Computed values

Compound & Case & Method & Remark & Result \\
\hline
surface site with coordination number 5 on α-AlF$_3$(01$\bar{1}$2) & ligand transfer F* + SiCl(CH3)3 → Cl* + SiF(CH3)3, which hands Cl to a top Al atom (originally bonded to 5 F), lateral cell area of 1.92 nm² & RPBE//r2SCAN+rVV10 & not checked against measurements & most strongly bound state energy found, relative to the isolated reactants -0.61 eV \\
GaF$_3$(01$\bar{1}$2), fivefold site & ligand transfer F* + HCl → Cl* + HF, which hands Cl to a top Ga atom (originally bonded to 5 F), lateral cell area of 2.01 nm² & RPBE//r2SCAN+rVV10 & not checked against measurements & most strongly bound state energy found, relative to the isolated reactants -0.82 eV \\
ScF$_3$(100), fivefold site & ligand transfer F* + GaCl3 → Cl* + GaFCl2, which hands Cl to a top Sc atom (originally bonded to 5 F), lateral cell area of 1.62 nm² & HSE06-D3(BJ)//r2SCAN+rVV10 & not checked against measurements & most strongly bound state energy found, relative to the isolated reactants -2.23 eV; ΔE$_r$ from the lowest-energy bound state found to the separated products 2.70 eV \\